First-principles data

| compound | method | electronic DOS in a window of about ±0.4 eV centered on the Fermi energy [states/eV per atom] | electron spin polarization in an energy window around EF [%] | maximum local spin moment [μB] | observed |
|---|---|---|---|---|---|
| L12 Pt3Mn | PBEsol | 0.844 | 37.17 | 3.768 | ordered moment = 3.72 μB (for Mn, Mn site, incompletely ordered alloy, polarized neutron diffraction) |